Simulation summary

With r2SCAN meta-GGA, we obtain for an In atom (bonded to 5 O; to 6 O without the defect; 2.42 Å from the defect) at an O vacancy (charge +2; the missing O was bonded to 1 In, 1 Ga and 2 Zn; nearest metals Zn at 2.2 Å, Zn at 2.4 Å, In at 2.4 Å, Ga at 3.0 Å and In at 3.6 Å) in amorphous InGaZnO4 (remark: such values missed their lab check, which had only other elements; a learned potential made the glass; includes a lasting rearrangement of the glass) a ¹¹⁵In NMR quadrupolar coupling parameter C_Q of -227 MHz and an electric field gradient asymmetry parameter of 0.68.